Simulation summary

Calculations on a Zn atom (neighbours O at 1.95, 2.00 and 2.03 Å; H at 1.69 Å; nearest metal In at 2.85 Å; 1.69 Å from the defect) at interstitial H (charge -1; as H on metal; nearest metals Zn at 1.7 Å, In at 1.9 Å, Ga at 2.9 Å, Zn at 3.4 Å and Zn at 3.5 Å) in amorphous In-Ga-Zn oxide (In:Ga:Zn = 1:1:2) with HSE06 on r²SCAN geometries (remark: such values missed their lab check; a learned potential made the glass; usually not the lowest form at this charge) yield a quadrupole coupling C_Q of ⁶⁷Zn of 22.0 MHz and a field-gradient asymmetry η of 0.50. Calculations on a two-atom system of uncharged Ga and In in free space (for the lowest-energy unrestricted determinant found) with scalar-relativistic r²SCAN (remark: spin-contaminated, so the true ground state's may differ) yield a net number of unpaired spins (0.35 Å apart) of 0.00. Calculations on the gas-phase dissociative ionization e⁻ + GeClI2 → GeI2 + Cl⁺ + 2 e⁻ with PBE0-D3(BJ)//ωB97X-D3(BJ) (remark: not checked against measurements) yield a thermochemical threshold energy at 0 K of 15.27 eV. With CCSD(T)//ωB97X-D3(BJ), we obtain for SnCl2(NH2) → SnCl2 + NH2 (gas phase) (remark: not checked against measurements) a bond dissociation energy at 0 K of 1.24 eV. With r²SCAN+rVV10//rev-vdW-DF2, we obtain for the reaction Cu(hfac)2* → Cu(hfac)* + hfac* on Al-terminated θ-CuAl2(001) precovered with 3.8 CH3 per nm² (1.83 nm² cell, hfac: hexafluoroacetylacetonate) (remark: the same calculation in rev-vdW-DF2 missed its lab check on clean surfaces' barriers; the saddle has no imaginary mode on a rigid slab; the surface itself rearranges; the search may have missed a lower arrangement of the layer) an energy of the transition state relative to the gas-phase reactant of -6.11 eV. Calculations on an unsupported (101) nanosheet comprising 8 cationic layers of orthorhombic Pca21-HfO2 (polar along c, F⁻ addition (positive face) paired with O-to-F exchange (negative face), 2 of each per cell, in-plane area 36 Å²) with one-shot HSE06 on r²SCAN+rVV10 orbitals and geometries (remark: this method missed its lab check; it may have no barrier to the lower form; only metastable; the k-mesh can miss a band edge) yield an ionisation energy (from the bulk band edge, polarization's positive face) of 8.14 eV and an ionisation energy (from the bulk band edge, polarization's negative face) of 7.68 eV. With GGA-PBEsol, we obtain for diffusion of the As interstitial or interstitialcy along the Σ19 (331)[1-10] symmetric tilt grain boundary in diamond-cubic Si (charge state 0) (remark: not checked against measurements; may depend on the cell's width) a migration barrier (along [11-6]) of 1.93 eV, a migration barrier in the easiest direction minus the bulk's of 0.06 eV and a migration barrier in the easiest direction minus the bulk's, plus the segregation energy of -1.53 eV. Calculations on near-interfacial V_O defect with one H atom added, a-Al2O3 on a-InGaZnO4 (within non-crystalline InGaZnO4, 2.5 Å from interface no. 2) with HISS (remark: one site in one model; the passivant doesn't stay bonded at the defect; not checked against measurements) yield a binding energy (positive if bound) relative to a free H atom (Fermi level at the CBM of amorphous InGaZnO4) of 2.39 eV.